## reaction dmap* → CH3N(CH3)CH2C(CH3)O* + H* on Al/Cu-terminated η2-CuAl(001) (axes b < c < a), dmap: 1-dimethylamino-2-propoxide
r2SCAN+rVV10//rev-vdW-DF2 results
remark: the same calculation in rev-vdW-DF2 missed its lab check
activation barrier from the adsorbed reactant: 1.68 eV

## decomposition of surface-bound CH3OH to surface-bound CH3O and H on Ru(10-15) with 5.9 coadsorbed C2H5 per nm², 1.35 nm² cell
RPBE//rev-vdW-DF2 results
remark: the layer has a lower arrangement that the search missed; the search may have missed a lower arrangement of the layer; the reactant is unbound in this method, so this means little
activation barrier from the adsorbed reactant: 0.83 eV

## AlH3* → AlH2* + H* on Al/Cu-terminated θ-CuAl2(101)
r2SCAN+rVV10//rev-vdW-DF2 results
remark: the same calculation in rev-vdW-DF2 missed its lab check
activation barrier from the adsorbed reactant: 0.14 eV
energy of the transition state relative to the gas-phase reactant: -1.68 eV

## the reaction cyclo[CH2CH2CH2CH2CH2CH]* → cyclo[CH2CH2CH2CH2CHCH]* + H* on Al/Ru-terminated RuAl(110)
RPBE//rev-vdW-DF2 results
activation barrier from the adsorbed reactant: 0.09 eV

## the reaction HfH(cyclo[CCHCHCHCH])Cp(NH)Cl* → Hf(cyclo[CCHCHCHCH])Cp(NH)Cl* + H* on Hf/N-terminated HfN(100)
optB88-vdW//rev-vdW-DF2 results
remark: the same calculation in rev-vdW-DF2 missed its lab check; the saddle has no imaginary mode on a rigid slab
activation barrier from the adsorbed reactant: 0.96 eV

## reaction Mo(CH2CHCH2)Cp(CO)2* → Mo(CH2CHCH2)(CO)2* + (Cp)* on Mo(110) precovered with 4.6 O per nm², 1.75 nm² cell
optB88-vdW//rev-vdW-DF2 results
remark: the same calculation in rev-vdW-DF2 missed its lab check on clean surfaces' barriers; the barrier may be too high, as the path starts above the reactants' lowest state; DFT didn't follow the whole path
activation barrier from the adsorbed reactant: 2.23 eV

## bond scission in Rh(CH2CHCH2)3* to give Rh(CH2CHCH2)2* and CH2CHCH2* on Rh(111) with a pre-existing NH adlayer of density 3.8 nm⁻², 1.57 nm² cell
r2SCAN+rVV10//rev-vdW-DF2 results
remark: the same calculation in rev-vdW-DF2 missed its lab check on clean surfaces' barriers; only an estimate, as no saddle converged; the slab's lower magnetic state isn't used
activation barrier from the adsorbed reactant: 0.65 eV

## splitting of chemisorbed Al(C2H5)2Cl into adsorbed Al(C2H5)2 and a chlorine adatom on Al-terminated NiAl(100)
RPBE//rev-vdW-DF2 results
activation barrier from the adsorbed reactant: 0.12 eV
energy of the transition state relative to the gas-phase reactant: -0.85 eV

## the reaction Ir(EtCp)(chd)* → Ir(cyclo[C(CHCH3)CHCHCHCH])(chd)* + H* on Ir(111) precovered with 3.7 NH per nm², 1.61 nm² cell, chd: 1,3-cyclohexadiene
r2SCAN+rVV10//rev-vdW-DF2 results
remark: the same calculation in rev-vdW-DF2 missed its lab check on clean surfaces' barriers; the layer has a lower arrangement that the search missed; the search may have missed a lower arrangement of the layer
activation barrier from the adsorbed reactant: 1.05 eV

## SiClN(CH3)2* → N(CH3)2* + SiCl* on Co/Si-terminated CoSi2(110)
r2SCAN+rVV10//rev-vdW-DF2 results
remark: the same calculation in rev-vdW-DF2 missed its lab check
activation barrier from the adsorbed reactant: 0.60 eV

## reaction Si2H6* → 2 SiH3* on Si-terminated TaSi2(10-12) precovered with 11.8 Si per nm², 1.53 nm² cell
r2SCAN+rVV10//rev-vdW-DF2 results
remark: the same calculation in rev-vdW-DF2 missed its lab check on clean surfaces' barriers
activation barrier from the adsorbed reactant: 1.00 eV
reverse activation barrier from the separately adsorbed products: 2.64 eV
energy of the transition state relative to the gas-phase reactant: 0.54 eV

## SiCl4* → SiCl3* + Cl* step on Si-terminated Mo3Si(110) at a CO precoverage of 3.0 nm⁻², 1.35 nm² cell
optB88-vdW//rev-vdW-DF2 results
remark: the same calculation in rev-vdW-DF2 missed its lab check on clean surfaces' barriers; DFT didn't follow the whole path
activation barrier from the adsorbed reactant: 0.41 eV